First-principles data

Formula & Space group & System & Method & Remark & Result \\
\hline
CaLaFe₂O₆ & R32 & - & HSE06 & - & density of states within about 0.4 eV of the Fermi level 0.089 states/eV per atom; spin polarisation near the Fermi level 100 %; largest spin moment on one atom 3.911 μB \\
VRuCoSi3 & R3m & neutral Co vacancy, 24-atom cell, from the pure elements & PBEsol & - & formation energy 2.95 eV \\
RbHS & Cmcm & - & HSE06 & - & lattice constant a 4.980 Å; lattice constant b 7.361 Å; lattice constant c 8.763 Å; density 2.451 g/cm³; mean distance to the nearest neighbour 2.005 Å; shortest distance between two atoms 1.342 Å \\
Rb₂Pd₃S₄(010) surface & Fddd & 10.7 Å slab & WC & doubtful: it includes the strain energy of another functional's geometry & surface energy 0.82 J/m² \\